Within transition-state theory on HSE06-D3(BJ)//r2SCAN+rVV10 (no better than guessing on published processes), the initial uptake of tricarbonyl(trimethylenemethane)ruthenium with no inhibitor on Si0.5Ge0.5(100), with OH on each dimer's Si and H on its Ge, on alternate sides of the row versus amorphous SiO2 with 4.1 OH per nm² (precursor at 10 Pa) (remark: r2SCAN+rVV10 missed its lab check on sticking probabilities; first steps on ideal surfaces, not a film's selectivity; one patch of a glass that a learned potential made; the reference surface relaxed to a lower form; the slab has a lower form; this approach missed its lab check on selectivity; uptake on hydroxylated SiGe is rough) is found to have a decadic logarithm of the precursor uptake rate on hydroxylated SiGe divided by that on SiO2 at 150 °C of -4.7.